{"formula": "clean TiN (100) facet", "case": "reaction H2 → H* + H* (with one H going to the surface's N), surface cell area 1.16 nm²", "xc": "r²SCAN+rVV10", "d_H-N (new bond, product state) [Å]": 1.06}